{"compound": "aqueous cleavage of the Si-Cl bond of Si(OSiH3)2(OH)-Cl (a cluster model of SiO2 with leftover Cl) by acid hydrolysis with H3O⁺", "system": "associative pathway, 3 additional explicit waters, etchant concentration 1 mol/L", "method": "ωB97M-V/C-PCM//B3LYP-D4", "remark": "this method missed its lab check; the change with temperature is unreliable; probably too high, as the hydronium must stay beside the bond", "per-bond log10 TST rate (rate in s⁻¹) for 1 M etchant at T = 80 °C": -0.6, "per-bond log10 TST rate (rate in s⁻¹) for 1 M etchant at T = 160 °C": -0.2}
{"compound": "a-In–Ga–Zn–O with cation ratio In:Ga:Zn = 4:1:1", "system": "O atom (bonded to 3 In and 1 Zn at 2.06 to 2.29 Å), sample 2, generated by quenching, no defect introduced", "method": "r2SCAN", "remark": "such values missed their lab check; a learned potential made the glass", "¹⁷O quadrupolar coupling constant C_Q [MHz]": -3.45, "η_Q": 0.31}
{"compound": "gas-phase reaction WOBr2 → WOBr + Br", "method": "a collision-limit estimate on PBE0-D3(BJ) with Lindemann falloff", "remark": "not checked against measurements; a ground state's spin is unsure", "common logarithm of an upper bound to k in s⁻¹ at 300 °C, N2 bath gas at 100 Pa": -21.7}
{"compound": "host O atom near the interface of a-HfO2 on a-InGaZnO4", "system": "4.1 Å into the amorphous InGaZnO4 from interface 2, total charge +1, reaction: O-H → H on another O, sought towards the channel's middle", "method": "r2SCAN", "remark": "one path at one site in one model; the end is hardly a minimum; the products have a lower arrangement; not checked against measurements", "back-reaction barrier, E_b,rev [eV]": 0.00, "reaction energy, ΔE [eV]": 0.72}